PtLi$_{2}$S$_{3}$ (space group C2/m, #12) was studied in r²SCAN, where its mean atomic volume equals 16.5 Å3/atom. Co$_{3}$ScB$_{2}$ (space group P6/mmm, #191) (double counting: fixed, kelvin: 600) was studied in PBEsol+DMFT at 600 K with a fixed double counting, where its percentage of magnetic-ion-derived states at the poorer edge of the DMFT gap E$_{g}$, reported as 0 if E$_{g}$ is zero or set by a wide band equals 0.0 %. KSbB$_{2}$O$_{6}$ (space group Cc, #9) was studied in r²SCAN, where its ion-clamped dielectric constant (r²SCAN) equals 2.81. Within PBE, RhZr (space group Pm$\bar{3}$m, #221) is found to have a shear elastic modulus of 24.1 GPa.